Computed values

## Hf-Ir-Ni compound Hf2Ir3Ni3 (Pmmm), +1.5% biaxial strain in the (010) plane, other dimensions held
r2SCAN meta-GGA results
mean nearest-neighbour distance: 2.719 angstrom
shortest Ir–neighbor distance in the first coordination shell: 2.707 angstrom
distance from Ir to its farthest first-shell neighbor: 2.757 angstrom

## L12 MnPt3 (Pm-3m), spins up-up-down-down
DFT (PBEsol) results
mean nearest-neighbour distance: 2.738 angstrom